Computed values

MgAgAlSe3 (Cm), Cm atomic arrangement with 57% mixed pairs
functional: HSE06 hybrid DFT
calculated band gap: 1.2 eV

hafnium disilicide (P6222), keeping the TiSi2 lattice
functional: HSE06 hybrid DFT
calculated band gap: 0.0 eV
experiment: unstrained HfSi2 (Cmcm): band gap 0 eV (metallic, no gap)

Mo4Rh3Ni3 (P3m1)
functional: GGA-PBEsol
calculated band gap: 0.0 eV

PuAl3 (Pm-3m)
functional: LDA (VWN)
calculated band gap: 0.0 eV

ZrCo5 (Cmmm)
functional: DFT-LDA
calculated band gap: 0.0 eV

Hf2ZrNbS8 (P3m1), pressurized to 2 GPa
functional: rev-vdW-DF2
calculated band gap: 0.0 eV

Zr3Se2 (I4/mmm), pressurized to 4.5 GPa
functional: sX-LDA
calculated band gap: 0.0 eV

HfTiO4 (I-4m2)
functional: GGA-PBEsol
calculated band gap: 2.2 eV
experiment: HfTiO4 (orthorhombic, Pbcn): optical gap 3.42 eV (film, annealed, indirect allowed transition, XPS Hf:Ti 0.38:0.62, optical absorption)

C10H2I2O2S2 (P21/c)
functional: HSE06+D3(BJ)
calculated band gap: 1.8 eV

CuAgHgSiSe2Te2 (C2)
functional: HSE06 hybrid DFT
calculated band gap: 0.8 eV

Sc2AgZn (Pmma)
functional: optB88-vdW
calculated band gap: 0.0 eV

MgTa4InC2 (P-6m2)
functional: TPSS
calculated band gap: 0.0 eV

BiTe (Fm-3m)
functional: WC
calculated band gap: 0.0 eV

BaAl2ZrO6 (P21/c), -1.2% biaxial strain in the (001) plane
functional: GGA-PBEsol
calculated band gap: 3.9 eV

Pt5Cu (P4/mmm)
functional: HSEsol
calculated band gap: 0.0 eV

C17H22O5S (P1), pressurized to 6 GPa
functional: r²SCAN+D3(BJ)
remark: doubtful: the cell isn't fully relaxed
calculated band gap: 3.3 eV

V6CrGe (Pm-3)
functional: DFT-LDA
calculated band gap: 0.0 eV

In4N2AsSb (Pmm2)
functional: M06-SX
calculated band gap: 0.0 eV

α-sodium monouranate
functional: r2SCAN meta-GGA
calculated band gap: 2.1 eV

CsKNaYCl6 (F-43m), on the lattice of CsRbNaYCl6
functional: r2SCAN meta-GGA
calculated band gap: 5.7 eV

HfFeSb (P63mc)
functional: TM
calculated band gap: 0.0 eV

Fr2AsOF5 (I4mm)
functional: HSE06 hybrid DFT
calculated band gap: 5.2 eV

V5ReRu4 (P4/mmm)
functional: HSE06 hybrid DFT
calculated band gap: 0.0 eV

C2H6Cl2STe (P21)
functional: HSE06+D3
calculated band gap: 3.3 eV